Task: estimate the DFT-PBEsol result for IrNi₅ (Amm2) (remark: without LO-TO splitting).
Answer: highest-frequency Γ mode without LO–TO splitting 284 cm-1

Task: estimate the DFT-PBEsol result for a neutral Sc-on-Ru antisite in Sc3RuAl2 (P4/mmm) (24-atom cell).
Answer: mean density of states in a window of roughly ±0.4 eV centred on EF 0.592 states/eV per atom